Calculated properties

Crystal  Case  Theory  Remark  Result
a free-standing (112) film of 8 cation layers cut from tetragonal (P42/nmc) HfO2  indexed on a 3.6 × 3.6 × 5.2 Å cell, bare  r²SCAN+rVV10  not checked against measurements; it may have no barrier to the lower form; only metastable  effective coordination number in cation layer 1 (counted from the face with the higher vacuum level) 5.1; effective coordination number in cation layer 2 (counted from the face with the higher vacuum level) 6.6; effective coordination number in cation layer 3 (counted from the face with the higher vacuum level) 6.6; effective coordination number in cation layer 4 (counted from the face with the higher vacuum level) 7.0; effective coordination number in cation layer 5 (counted from the face with the higher vacuum level) 7.0; effective coordination number in cation layer 6 (counted from the face with the higher vacuum level) 6.6
a free-standing (011) film of 6 cation layers cut from monoclinic (P21/c) ZrO2  bare  r²SCAN+rVV10  not checked against measurements  effective coordination number in cation layer 1 (counted from the surface, mean of both faces) 5.2; effective coordination number in cation layer 2 (counted from the surface, mean of both faces) 6.45; effective coordination number in cation layer 3 (counted from the surface, mean of both faces) 6.8